DFT results

According to r2SCAN+rVV10//rev-vdW-DF2, the dissociation of adsorbed CH2NH2 into adsorbed CH2NH and H on Mo(321) (remark: the same calculation in rev-vdW-DF2 missed its lab check) has an intrinsic activation energy of the surface step, from the adsorbed reactant of 1.01 eV.
According to RPBE//rev-vdW-DF2, the dissociation of adsorbed CH2C(CH)CH2 into adsorbed CH2C(C)CH2 and H on Ru(10-11) has an intrinsic activation energy of the surface step, from the adsorbed reactant of 0.22 eV.